According to GGA-PBEsol, Ga4AlN2As3 [R3m] (under 10 GPa) has an average volume per atom of 16 Å^3/atom. At the HSE06+D3 level, ordered As2Te1.5S1.5 [Cm] (remark: doubtful) shows an electron effective mass m* of 0.27 m0. At the HSE level, LiVSe2 [R3m] (+1.5% biaxial strain in the (0001) plane, other dimensions held) shows a calculated energy gap of 0.7 eV. According to r²SCAN, Cu2GeSe3 [Cmc21] (-0.5% biaxial strain in the (010) plane) has a calculated energy gap of 0.2 eV. When unstrained Cu2GeSe3 (monoclinic) is measured, the band gap is 0.78 eV.